Simulation summary

trigonal Mo3NbSe4Te4 (space group P3m1) / r2SCAN+rVV10 (remark: doubtful: it includes the strain energy of another functional's geometry) / E_form: -0.5 eV/atom
CdGeBi2 (space group P-4m2) / LDA (remark: doubtful) / average Fermi velocity: 6.153 10⁵ m/s